Simulation summary

[evGW0@r2SCAN] CdAuF5 (P-1): calculated energy gap = 6.49 eV